DFT results

InGaZnO4 in the amorphous state, O atom (bonded to 1 In, 1 Ga and 1 Zn; to 1 In, 1 Ga and 2 Zn without the defect; 3.37 Å from the defect) at interstitial H (charge -1; as a hydroxyl; nearest metals Zn at 2.3 Å, Zn at 2.5 Å, Ga at 2.6 Å, Zn at 2.6 Å and Ga at 2.7 Å) by HSE06 on r²SCAN geometries (remark: such values missed their lab check; a learned potential made the glass; metals trap two of the electrons, and in HSE06 such forms are almost never as stable as charge +1) → oxygen-17 quadrupolar coupling C_Q 5.19 MHz
amorphous indium gallium zinc oxide with an atomic ratio of In:Ga:Zn = 1:1:4, O atom (bonded to 1 Ga and 3 Zn at 1.86 to 2.08 Å), defect-free, melt-quenched sample 4 by HSE06 on r²SCAN geometries (remark: such values missed their lab check; a learned potential made the glass) → oxygen-17 quadrupolar coupling C_Q -3.00 MHz
amorphous indium-gallium oxide (1:5 In:Ga), O atom (bonded to 3 Ga; 3.62 Å from the defect) at an O vacancy holding one H (charge -1; as H on metal; the missing O was bonded to 3 Ga; nearest metals Ga at 1.9 Å, Ga at 2.0 Å, Ga at 2.6 Å, Ga at 3.2 Å and Ga at 3.4 Å) by LAK on r²SCAN geometries (remark: such values missed their lab check; a learned potential made the glass; metals trap two of the electrons, and in HSE06 such forms are almost never as stable as charge +1) → oxygen-17 quadrupolar coupling C_Q 5.93 MHz
amorphous indium gallium zinc oxide with an atomic ratio of In:Ga:Zn = 3:1:1, O atom (bonded to 4 In at 2.14 to 2.21 Å), defect-free, melt-quenched sample 1 by DFT-r2SCAN (remark: such values missed their lab check; a learned potential made the glass) → oxygen-17 quadrupolar coupling C_Q 1.11 MHz, quadrupole asymmetry parameter η 0.45
amorphous indium-gallium oxide (1:1 In:Ga), O atom (bonded to 2 In and 1 Ga at 1.90 to 2.06 Å), defect-free, melt-quenched sample 2 by DFT-r2SCAN (remark: such values missed their lab check; a learned potential made the glass) → oxygen-17 quadrupolar coupling C_Q 5.77 MHz, quadrupole asymmetry parameter η 0.42
amorphous indium gallium zinc oxide with an atomic ratio of In:Ga:Zn = 5:1:3, O atom (bonded to 1 In and 3 Zn at 1.97 to 2.18 Å), defect-free, melt-quenched sample 3 by r²SCAN with semicore states (remark: such values missed their lab check; a learned potential made the glass) → oxygen-17 quadrupolar coupling C_Q -4.21 MHz
amorphous indium gallium zinc oxide with an atomic ratio of In:Ga:Zn = 2:1:1, O atom (of a hydroxyl; neighbours In at 2.18 Å (which has 5 O), In at 2.28 Å (6 O), In at 2.38 Å (5 O); H at 0.977 Å; 0.98 Å from the defect) at interstitial H (charge +1; as a hydroxyl; nearest metals In at 2.6 Å, Ga at 2.6 Å, In at 2.7 Å, Ga at 2.8 Å and In at 2.8 Å) by DFT-r2SCAN (remark: such values missed their lab check; a learned potential made the glass) → oxygen-17 quadrupolar coupling C_Q -5.78 MHz, quadrupole asymmetry parameter η 0.48
amorphous indium-gallium oxide (2:1 In:Ga), O atom (bonded to 4 In; 3.10 Å from the defect) at interstitial H (charge -1; as H on metal; nearest metals In at 1.9 Å, In at 1.9 Å, In at 2.8 Å, In at 3.0 Å and In at 3.3 Å) by DFT-r2SCAN (remark: such values missed their lab check; a learned potential made the glass; usually not the lowest form at this charge; includes a lasting rearrangement of the glass) → oxygen-17 quadrupolar coupling C_Q -2.48 MHz, quadrupole asymmetry parameter η 0.73
amorphous In-Zn oxide (In:Zn = 1:1), O atom (bonded to 2 In and 2 Zn at 1.90 to 2.21 Å), defect-free, quenched sample 1 by HSE06 on r²SCAN geometries (remark: such values missed their lab check; a learned potential made the glass) → oxygen-17 quadrupolar coupling C_Q 2.97 MHz
amorphous gallium-zinc oxide (1:1 Ga:Zn), O atom (bonded to 4 Zn at 1.93 to 2.01 Å), defect-free, melt-quenched sample 2 by DFT-r2SCAN (remark: such values missed their lab check; a learned potential made the glass) → oxygen-17 quadrupolar coupling C_Q 1.71 MHz, quadrupole asymmetry parameter η 0.89
amorphous In-Ga oxide (In:Ga = 3:1), O atom (bonded to 1 In and 2 Ga; 3.50 Å from the defect) at interstitial H (charge -1; as a hydroxyl; nearest metals In at 2.4 Å, In at 2.5 Å, In at 2.6 Å, Ga at 2.9 Å and In at 2.9 Å) by LAK on r²SCAN geometries (remark: such values missed their lab check; a learned potential made the glass; it may ionize in a larger cell; metals trap two of the electrons, and in HSE06 such forms are almost never as stable as charge +1) → oxygen-17 quadrupolar coupling C_Q 4.87 MHz
amorphous indium gallium zinc oxide with an atomic ratio of In:Ga:Zn = 1:2:1, O atom (bonded to 1 In and 2 Ga at 1.86 to 2.06 Å), defect-free, melt-quenched sample 3 by LAK on r²SCAN geometries (remark: such values missed their lab check; a learned potential made the glass) → oxygen-17 quadrupolar coupling C_Q 5.06 MHz
amorphous indium gallium zinc oxide with an atomic ratio of In:Ga:Zn = 2:1:2, O atom (bonded to 3 In and 1 Ga at 2.09 to 2.27 Å), defect-free, melt-quenched sample 1 by r²SCAN with semicore states (remark: such values missed their lab check; a learned potential made the glass) → oxygen-17 quadrupolar coupling C_Q 3.89 MHz
amorphous In-Ga-Zn oxide (In:Ga:Zn = 2:2:1), O atom (bonded to 1 Ga and 2 Zn; 2.49 Å from the defect) at interstitial H (charge -1; as H on metal; nearest metals Ga at 1.7 Å, Zn at 1.8 Å, Zn at 2.7 Å, Ga at 3.0 Å and Ga at 3.1 Å) by HSE06 on r²SCAN geometries (remark: such values missed their lab check; a learned potential made the glass; usually not the lowest form at this charge) → oxygen-17 quadrupolar coupling C_Q 4.44 MHz
amorphous indium gallium zinc oxide with an atomic ratio of In:Ga:Zn = 10:1:1, O atom (bonded to 2 In and 1 Zn; 3.31 Å from the defect) at an O vacancy holding two H (charge +2; as one H on metal and a hydroxyl; the missing O was bonded to 3 In and 1 Zn; nearest metals In at 1.9 Å, In at 2.3 Å, Zn at 2.6 Å, In at 2.8 Å and In at 3.4 Å) by HSE06 on r²SCAN geometries (remark: such values missed their lab check; a learned potential made the glass) → oxygen-17 quadrupolar coupling C_Q 4.58 MHz
amorphous indium gallium zinc oxide with an atomic ratio of In:Ga:Zn = 3:2:1, O atom (bonded to 3 In and 1 Ga at 1.87 to 2.27 Å), defect-free, melt-quenched sample 1 by r²SCAN with semicore states (remark: such values missed their lab check; a learned potential made the glass; the sign means little, as η is near 1) → oxygen-17 quadrupolar coupling C_Q -3.30 MHz
amorphous In-Ga-Zn oxide (In:Ga:Zn = 5:1:6), O atom (bonded to 1 In and 3 Zn at 1.92 to 2.09 Å), defect-free, quenched sample 3 by r²SCAN with semicore states (remark: such values missed their lab check; a learned potential made the glass) → oxygen-17 quadrupolar coupling C_Q -2.21 MHz
amorphous indium-zinc oxide (1:5 In:Zn), O atom (bonded to 4 Zn; 3.78 Å from the defect) at an O vacancy holding two H (charge +2; as one H on metal and a hydroxyl; the missing O was bonded to 3 In; nearest metals In at 2.1 Å, In at 2.2 Å, In at 2.9 Å, Zn at 3.5 Å and In at 3.6 Å) by HSE06 on r²SCAN geometries (remark: such values missed their lab check; a learned potential made the glass) → oxygen-17 quadrupolar coupling C_Q 1.75 MHz
amorphous indium gallium zinc oxide with an atomic ratio of In:Ga:Zn = 4:2:3, O atom (bonded to 1 In and 3 Zn; 2.78 Å from the defect) at an O vacancy holding two H (charge 0; as two H on metals; the missing O was bonded to 3 In and 1 Zn; nearest metals Zn at 2.1 Å, In at 2.2 Å, In at 2.3 Å, In at 2.5 Å and Zn at 3.1 Å) by DFT-r2SCAN (remark: such values missed their lab check; a learned potential made the glass) → oxygen-17 quadrupolar coupling C_Q 3.22 MHz, quadrupole asymmetry parameter η 0.86